Calculated properties

At the DFT (r2SCAN) level, an Al<sub>2</sub>Br<sub>6</sub>Pr<sub>3</sub>Tb<sub>3</sub>(100) slab (space group #69) (remark: on the PrTbAlBr side of (100), nearest to Al) shows an energy of H2's fragments side by side in r2SCAN of -0.83 eV. According to DFT (r2SCAN), Au<sub>2</sub>Hg<sub>2</sub>InPd<sub>9</sub>Sb<sub>2</sub> (space group #38) has a bulk modulus of 137 GPa.